- polar orthorhombic (Pca21) HfO2, biaxial strain -3% in the (111) film plane, domain-wall-free polarization switching through the t-phase: r²SCAN (remark: the same calculation in r2SCAN+rVV10 missed its lab check; the tetragonal structure is distorted; real films switch at far lower fields) intrinsic coercive field from the path's steepest slope (forward) 14.7 MV/cm, intrinsic coercive field from the path's steepest slope (backward) 14.7 MV/cm
- bcc Mo Σ19 (116)[1-10] symmetric tilt grain boundary containing Ti, areal solute density 1/0.61 nm⁻²: RPBE (remark: the same calculation in r2SCAN missed its lab check) segregation energy from a substitutional site in bulk Mo (negative if bound) (most stable site) -0.11 eV
- Sc-doped, O-deficient tetragonal Hf0.5Zr0.5O2 (P42/nmc) with Sc on 6.25% of cation sites and compensating vacancies on 1.56% of O sites, film constrained in plane to the (001) net of the polar phase, biaxially strained by 0%, own lowest-energy orientation, alloy modeled by one Hf15Zr15Sc2O63 SQS: r2SCAN+rVV10 (remark: this method missed its lab check; linear only in small fields; functionals disagree widely) mean static permittivity (at fixed strain) 60.1, static permittivity normal to the film (at fixed strain, with its fourfold axis in the film's plane) 78.8, lowest principal static permittivity (at fixed strain) 18.7, middle principal static permittivity (at fixed strain) 77.7, highest principal static permittivity (at fixed strain) 84.0
- polar orthorhombic (Pca21) Hf0.5Zr0.5O2 with Er on 18.8% of the cation sites and compensating vacancies on 4.69% of the O sites, stress-free, one quasi-random Hf13Zr13Er6O61 cell, single domain, axis 1 the long one and 3 along the polarization as counted from fluorite: HSE06 (remark: not checked against measurements; the polar phase is strongly distorted; a more distorted form of the stress-free polar phase is lower) piezoelectric constant e31 -0.28 C/m², piezoelectric constant e32 -0.72 C/m², piezoelectric constant e15 0.07 C/m², piezoelectric constant e24 0.65 C/m²
- an isolated pair of neutral F and Mg atoms, lowest electronic state found, positive if the Mg end is positive: scalar-relativistic r2SCAN dipole moment (0.1 Å apart) 2.36 D, dipole moment (0.15 Å apart) -0.82 D, dipole moment (0.2 Å apart) -0.98 D, dipole moment (0.25 Å apart) -0.56 D, dipole moment (0.3 Å apart) -0.42 D, dipole moment (0.35 Å apart) -1.35 D
- wurtzite ZnO (P63mc), As on O's site, charge -1, no free-carrier scattering, 1e20 defects/cm³, averaged over directions: HSE06 (partly with r2SCAN force constants) + T-matrix and Boltzmann transport (remark: the same calculation in r2SCAN missed its lab check on dopants that give free carriers; the defect's scattering is probably a little low) reduction of the lattice thermal conductivity at 300 K 43 %, added thermal resistivity at 300 K 14 m K/kW
- cubic Y2O3, zinc-on-yttrium substitution, 24d site, 6-fold O coordination, mean distance 2.28 Å: HSE06 distance from the Zn atom to its nearest neighbour, O (charge +2) 2.00 Å, displacement of the Zn atom from the lattice site (charge +2) 0.64 Å, distance from the Zn atom to its nearest neighbour, O (charge +1) 1.96 Å, displacement of the Zn atom from the lattice site (charge +1) 0.59 Å, distance from the Zn atom to its nearest neighbour, O (charge -3) 2.04 Å, displacement of the Zn atom from the lattice site (charge -3) 1.29 Å
- the aqueous equilibrium [Hg(H2O)6]²⁺ + C6H4N3⁻ ⇌ [Hg(C6H5N3)(OH)(H2O)2]⁺ + 3 H2O, ligand, in any protonation state: benzotriazole: DLPNO-CCSD(T)/CBS//B3LYP-D4 plus ωB97M-V/SMD solvation with no outer waters (remark: the same calculation in ωB97M-V/SMD missed its lab check; the method's mean absolute error on like measurements is 9.5 log units) log10 of the binding constant at 25 °C 21.7